We ran DFT-r2SCAN on a N dopant on an O site in A-La2O3 (q = -1, 4-fold coordinated O site, host O–La bond lengths 2.37–2.45 Å) (remark: such values missed their lab check, which had only other elements) and found that its initial-state La 3d core-level binding-energy shift relative to the perfect crystal, averaged over 3 atoms 2.3 Å from the defect center is -0.38 eV, its initial-state ΔBE(La 3d) vs. defect-free crystal (single atom at r = 2.4 Å from defect center) is -0.31 eV, its initial-state ΔBE(La 3d) vs. defect-free crystal (single atom at r = 3.6 Å from defect center) is 0.00 eV, its initial-state ΔBE(La 3d) vs. defect-free crystal (single atom at r = 4.6 Å from defect center) is -0.14 eV and its initial-state ΔBE(La 3d) vs. defect-free crystal (single atom at r = 4.7 Å from defect center) is -0.13 eV.

We ran ωB97M-V//r²SCAN+rVV10 on the reaction O-H* + TaCl5 → O-TaCl4* + HCl on methyl-functionalized amorphous SiO2 (model of SiOCH) with 2.8 Si-CH3/nm² and 1.4 OH/nm² (cell footprint 1.45 nm²) (remark: not checked against measurements; one patch of a glass that a learned potential made; the slab may have a lower form) and found that its energy of the adsorbed products relative to the separated reactants is -0.72 eV, its E(separated products) − E(separated reactants) is -0.50 eV and its E_des of the gaseous product is 0.22 eV.

We ran RPBE on the Ga–vacancy pair in fcc Ir (in the energetically most favorable arrangement on its migration route) (remark: the same calculation in PBEsol missed its lab check) and found that its Ω_rel is -4.8 Å³.

We ran ωB97M-V//ωB97X-D3(BJ) on the gas-phase dissociation AlMe2(NiPr2)⁺ → AlMe(NiPr2)⁺ + CH3 (remark: not checked against measurements) and found that its reaction energy for dissociation at 0 K is 1.80 eV.

When interstitial molecular H2 in amorphous In-Ga-Zn-O with In:Ga:Zn of 4:1:1 is calculated with HSE06 (relaxed in HSE06) (remark: a learned potential made the glass; not checked against measurements), the standard deviation σ over sites neighbouring voids of the smallest single-jump energy barrier for H2 to form a metal–hydrogen bond and an OH group in the 0 charge state is 0.20 eV and the standard deviation σ over sites neighbouring voids of the smallest energy barrier for H2 to reach another site in one jump in the 0 charge state is 0.59 eV.

We ran HSE06 on r²SCAN geometries on an O atom (bonded to 1 In and 3 Zn; 3.20 Å from the defect) at an O vacancy (charge 0; the missing O was bonded to 2 Ga and 1 Zn; nearest metals Ga at 1.1 Å, Zn at 2.1 Å, Ga at 2.8 Å, Ga at 3.0 Å and Ga at 3.2 Å) in amorphous InGaZnO4 (remark: such values missed their lab check; a learned potential made the glass) and found that its NQCC C_Q for ¹⁷O is -1.83 MHz.

When Sb on Si's site in Si2N2O (Cmc21) (charge -1) is calculated with DFT-r2SCAN, the Bader charge of one N atom 3.9 Å from the defect center is -2.31 e.

When an isolated system of one neutral gallium atom and one neutral tantalum atom (b = 0 trajectory on the lowest electronic state found, as a function of relative translational energy) is calculated with scalar-relativistic MP2 (remark: not checked against measurements; lacks spin-orbit coupling, which matters here; less sure, as one determinant describes the pair poorly), the distance of closest approach at 1 eV is 1.928 Å, the distance of closest approach at 3 eV is 1.837 Å and the distance of closest approach at 10 eV is 1.616 Å.

When substitutional N adjacent to interstitial F in diamond cubic Si (Fd-3m) (energetically preferred configuration in each charge state) is calculated with DFT-HSE06, the hydrostatic strain-induced shift in formation energy for charge state q = 0 at ΔV/V = -1.5% is -94 meV and the E_form(ε = -1%) − E_form(ε = 0), uniaxial σ ∥ [110], q = 0, lowest-energy orientation is -146 meV.

We ran r²SCAN + transition-state theory with r²SCAN vibrations on Al_Re–V_Re defect complex in Re2Al (I4/mmm) (remark: this method missed its lab check on diffusion in compounds; a lower path may exist; uses lower magnetic states in which it wasn't relaxed) and found that its log10 of the defect diffusion coefficient along the c axis in cm²/s at 300 °C is -39.1.

When an O atom (neighbours In at 2.13 Å (which has 5 O), In at 2.20 Å (6 O), In at 2.22 Å (5 O), In at 2.52 Å (6 O); 2.34 Å from the defect) at an O vacancy (charge +2; the missing O was bonded to 3 In and 1 Zn; nearest metals In at 2.1 Å, Zn at 2.1 Å, In at 2.3 Å, In at 2.7 Å and In at 3.3 Å) in a-InGaZnO (In:Ga:Zn = 2:1:2) (broadening = 1 eV, energy calibrated to expt. ZnO peak) is calculated with LAK with a full core hole on r²SCAN geometries (remark: not checked against measurements; a learned potential made the glass), the O K-edge absorption cross section at the 1st of 4 peaks is 0.94 Mb, the σ_abs at O K-edge peak 2 of 4 is 0.61 Mb, the σ_abs at the 3rd of 4 O K-edge peaks is 0.80 Mb and the O K-edge XAS intensity at the top of peak 4 of 4 (as a cross section) is 0.37 Mb.

We ran r²SCAN+rVV10//rev-vdW-DF2 on the dissociation of adsorbed CH3COH into adsorbed CH2COH and H on Rh(111) (remark: not checked against measurements; the slab's lower magnetic state isn't used) and found that its reaction energy relative to isolated adsorbed species, without coadsorbate interactions is -0.20 eV.

When a surface Mo atom (bonded to 10 Mo, and to S of the adsorbate; 0.1 Å above the adsorbate-free surface's top heavy atom; one of 2 alike) beside intact adsorbed MeSH on bare Mo(110) (coverage 0.89 per nm²) is calculated with r²SCAN on r²SCAN+rVV10 geometries (remark: at best metastable, as a reacted form is lower), the Bader atomic charge q(Mo) in the electronic ground state is 0.12 e and the QTAIM charge of Mo in the presence of the core hole, including the hole's charge is -0.33 e.

When H2O adsorbed on a full inhibitor layer of butanethiol (bound by BuSH + OH* → C4H9S* + H2O; 2.7 per nm²) on a-TiO2 with an OH site density of 4.1 sites/nm² (cell footprint 1.46 nm²) is calculated with rev-vdW-DF2//r²SCAN+rVV10 (remark: r2SCAN+rVV10 missed its lab check on layers' densities and losses; one patch of a glass that a learned potential made), the adsorption energy of the intact molecule, negative when bound is -0.76 eV.

When F hopping between interstitial positions in TiAl3 (I4/mmm) is calculated with PBEsol on rescaled r²SCAN geometries (remark: not checked against measurements), the 3D migration energy barrier Em without zero-point correction is 0.60 eV and the activation energy for three-dimensional migration including r2SCAN zero-point energy is 0.59 eV.

When an O atom (bonded to 1 In, 1 Ga and 1 Zn; to 1 In, 1 Ga and 2 Zn without the defect; 2.90 Å from the defect) at interstitial H (charge -1; as a hydroxyl; nearest metals Zn at 2.3 Å, Zn at 2.3 Å, Zn at 2.5 Å, In at 2.6 Å and Ga at 2.7 Å) in amorphous In-Ga-Zn oxide (In:Ga:Zn = 5:1:6) is calculated with DFT-r2SCAN (remark: such values missed their lab check; a learned potential made the glass; it may ionize in a larger cell; metals trap two of the electrons, and in HSE06 such forms are almost never as stable as charge +1; includes a lasting rearrangement of the glass), the NQCC C_Q for ¹⁷O is 5.13 MHz and the asymmetry parameter η of the electric field gradient tensor is 0.40.